{"formula": "tetragonal intermetallic Ti₃VPt₁₂", "sg": "P4/mmm, tetragonal", "xc": "r2SCAN", "d_NN(Ti–Pt) [angstrom]": 2.73, "first-neighbor distance r(Pt–Pt) [angstrom]": 2.76, "d_NN(V–Pt) [angstrom]": 2.77}